DFT results

Task: estimate the r²SCAN result for Rb2PbTi2O6 (I4/mmm).
Answer: formation enthalpy -2.52 eV per atom

Q: What does r2SCAN+rVV10 give for InNbMoO<sub>7</sub> (P2<sub>1</sub>/m, No. 11)?
A: The formation enthalpy is -2.32 eV per atom.